Calculated properties

| Formula | Case | Theory | Remark | Spacing between the facing atomic planes of layers 7 and 8 (from the bottom) [Å] |
|---|---|---|---|---|
| an 8-layer stack of WS2 in AbA BcB CaC AbA BcB CaC AbA BcB stacking | sites lettered from the bottom, anions in capitals | optB86b-vdW | not checked against measurements | 3.068 |
| an 8-layer stack of WSe2 in AbA BcB CaC AbA BcB CaC AbA BcB stacking | sites lettered from the bottom, anions in capitals | LDA | not checked against measurements | 3.081 |